DFT results

Within rev-vdW-DF2, the reaction Sc(Me-amd)Cp2* → Sc(Me-amd)(Cp)* + (Cp)* on Al/Sc-terminated Al3Sc(111) precovered with 3.4 C2H5 per nm² (2.03 nm² cell, Me-amd: N,N'-dimethylacetamidinate) (remark: this method missed its lab check on clean surfaces' barriers; any barrier to entering the layer is left out) is found to have a transition-state level on the energy profile, with the gas-phase reactant as zero of 0.27 eV.
Within optB88-vdW//rev-vdW-DF2, the surface reaction (CH3)2NNH2* → N(CH3)2* + NH2* on Mo(110) precovered with 2.3 (Cp)/nm² (slab cell with a surface area of 1.75 nm²) (remark: the same calculation in rev-vdW-DF2 missed its lab check on clean surfaces' barriers; any barrier to entering the layer is left out) is found to have a transition-state level on the energy profile, with the gas-phase reactant as zero of -1.03 eV.
Within rev-vdW-DF2, the reaction NH3* → NH2* + H* on Rh(211) precovered with 1.7 hfac per nm² (1.78 nm² cell, hfac: hexafluoroacetylacetonate) (remark: this method missed its lab check on clean surfaces' barriers; the layer has a lower arrangement that the search missed; the search may have missed a lower arrangement of the layer; any barrier to entering the layer is left out) is found to have a transition-state level on the energy profile, with the gas-phase reactant as zero of -0.48 eV.
the reaction Si2H6* → 2 SiH3* on Si-terminated C54-TiSi2(111) precovered with 3.9 (Cp) per nm² (slab cell with a surface area of 1.82 nm²) was studied in RPBE//rev-vdW-DF2 (remark: the layer has a lower arrangement that the search missed), where its transition-state level on the energy profile, with the gas-phase reactant as zero equals 2.05 eV.
the dissociation of adsorbed H2 into 2 adsorbed H on Si-terminated tetragonal WSi2(112) precovered with N at 9.6 atoms/nm² (slab cell with a surface area of 1.24 nm²) was studied in RPBE//rev-vdW-DF2 (remark: the layer has a lower arrangement that the search missed; the surface itself rearranges; counts from the reactant's rearranged layer; the top may be too high, as its layer is in a higher form than the reactant's; may include a further rebuilding of the surface), where its transition-state level on the energy profile, with the gas-phase reactant as zero equals 1.60 eV and its difference in gas-referenced transition-state energy between the covered and clean surfaces (covered − clean) equals 0.85 eV.
CH3OH* → CH2OH* + H* on Ir(111) at a MeCp precoverage of 1.9 nm⁻² (slab cell with a surface area of 1.61 nm²) was studied in r²SCAN+rVV10//rev-vdW-DF2 (remark: the same calculation in rev-vdW-DF2 missed its lab check on clean surfaces' barriers; any barrier to entering the layer is left out), where its transition-state level on the energy profile, with the gas-phase reactant as zero equals 0.07 eV.
Within optB88-vdW//rev-vdW-DF2, the reaction Al(acac)(CH3)2* → Al(acac)(CH3)* + CH3* on Ni(111) (acac: acetylacetonate) (remark: the same calculation in rev-vdW-DF2 missed its lab check; DFT didn't follow the whole path) is found to have a transition-state level on the energy profile, with the gas-phase reactant as zero of -1.15 eV.
the reaction Ru(Me-amd)2(CO)2* → Ru(CH3NC(CH3)NCH2)(Me-amd)(CO)2* + H* on Ru(10-15) precovered with 10.6 B per nm² (1.69 nm² cell, Me-amd: N,N'-dimethylacetamidinate) was studied in rev-vdW-DF2 (remark: this method missed its lab check on clean surfaces' barriers; the barrier may be far too high, as the path may not begin at the reactant's lowest pose; the surface itself rearranges; the search may have missed a lower arrangement of the layer), where its transition-state level on the energy profile, with the gas-phase reactant as zero equals -2.65 eV.